First-principles data

formula & system & method & remark & result \\
\hline
hydroxylated (010) face of beta-Ga2O3 bearing 5.8 terminal and 5.8 bridging OH groups per square nanometer & C atom (in C2H5S; bonded to 2 H, C and S) of the adsorbed product of the step OH* + EtSH → SEt* + H2O, areal coverage of 0.73 per square nanometer & PBEsol ΔSCF on r²SCAN+rVV10 geometries & not checked against measurements; the product may have lower forms & core-level C 1s binding-energy shift (relative to C bonded to 2 H, C and S in gaseous EtSH) -1.43 eV \\
(110) surface of tungsten carrying 3.5 F per nm² on the terrace & etch step *WOF2 + *F → WOF3(g) (the W is an adatom, and takes F from the terrace), in-plane supercell area: 1.13 nm2 & RPBE//r²SCAN+rVV10 & not checked against measurements; a higher saddle may lie on the way; the open-shell product is less sure & overall barrier (largest rise from any state to a later one, desorption included) 3.12 eV \\
gas-phase dissociative electron attachment e⁻ + SeH(OtBu) → SeH + OtBu⁻ & - & B2GP-PLYP-D3(BJ)//ωB97X-D3(BJ) & not checked against measurements & thermochemical threshold energy at 0 K 0.39 eV \\
decomposition of surface-bound CH3C(CH2)(CH3)NH2 to surface-bound CH3C(CH)(CH3)NH2 and hydrogen adatom on Ru(0001) & - & RPBE//rev-vdW-DF2 & - & activation barrier from the adsorbed reactant 0.39 eV \\
Cu in place of one Si atom 2.5 Å below the Si-terminated tetragonal WSi2(112) surface & - & BEEF-vdW on rescaled rev-vdW-DF2 geometries & the same calculation in rev-vdW-DF2 missed its lab check on pure metals & substitution energy (Cu taken from solid Cu, Si returned to solid Si) 1.31 eV; segregation energy (from the like site 4.4 Å deep, negative if this site is favored) -0.29 eV \\
a-InGaZnO4 obtained at a quenching rate of 3 K ps⁻¹ & O atom (neighbours Ga at 1.83 Å (which has 4 O), Ga at 1.87 Å (5 O), In at 2.22 Å (5 O); 3.32 Å from the defect) at an O vacancy (charge 0; the missing O was bonded to 2 In and 1 Zn; nearest metals In at 1.8 Å, In at 1.9 Å, Zn at 2.0 Å, Ga at 3.0 Å and Zn at 3.4 Å), broadening = 1 eV, energy calibrated to expt. ZnO peak & r²SCAN with half a core hole & such values missed their lab check; a learned potential made the glass & onset of the O K-edge absorption (where the cross-section reaches 0.25 Mb) 531.53 eV; centroid of the O K-edge absorption (over 528 to 548 eV) 539.35 eV; peak energy of the O K-edge absorption (1st of 3 peaks) 535.2 eV; peak energy of the O K-edge absorption (2nd of 3 peaks) 538.7 eV; peak energy of the O K-edge absorption (3rd of 3 peaks) 545.7 eV \\
reaction Ti(N(CH3)2)2Cl2(g) + 6 SiH3Cl(g) → TiSi2(s) + 2 CH3NCH2(g) + 4 SiCl2(g) + 10 H2(g) & - & CCSD(T) with measured sublimation enthalpies and rev-vdW-DF2's formation energy of the solid & - & reaction enthalpy at 298 K 7.76 eV \\
wurtzite GaN & Ru dopant on a Ga site, spin state with total moment 3 μB for defect charge 0 and 4 μB for defect charge -1, metastable form of the defect at charge 0 & HISS & a lower electronic state was found; the spin is unsure & mass-weighted displacement ΔQ between the charge states (0/-1) 1.56 amu^½ Å; largest displacement of an atom between the charge states (0/-1) 0.22 Å \\
a free-standing (101) film of 8 cation layers cut from tetragonal (P42/nmc) ZrO2 & indexed on a 3.6 × 3.6 × 5.2 Å cell, bare & r²SCAN+rVV10 & not checked against measurements; the k-mesh can miss a band edge & electron affinity (from the bulk band edge, mean of both faces) 2.97 eV \\
V_O-2H complex in a-InGaZnO with In:Ga:Zn = 1:4:1 & n = 8 electron-trap sites, EF = E_CBM & DD-PBE0 & a learned potential made the glass; not checked against measurements & share of sites whose stable charge is 0 88 %; share of sites whose stable charge is +2 12 % \\
alpha-quartz SiO2 & O monovacancy complexed with a Ge dopant on a Si site, charge +2, atom: O with 1 Si at 1.68 Å and 1 Ge at 1.69 Å, 1.7 Å from the defect & PBEsol ΔSCF on r²SCAN geometries & such values missed their lab check; an unsure alignment & core-level O 1s binding-energy shift (relative to the perfect crystal) 2.37 eV \\
gaseous Ag(iPr-amd) & iPr-amd: N,N'-diisopropylacetamidinato & PBE0-D3(BJ) & - & shortest Ag-N distance (centre to ligand) 2.246 Å; longest Ag-N distance (centre to ligand) 2.257 Å; intrinsic atomic orbital charge on the central Ag 0.60 e; Bader charge on the central Ag 0.54 e \\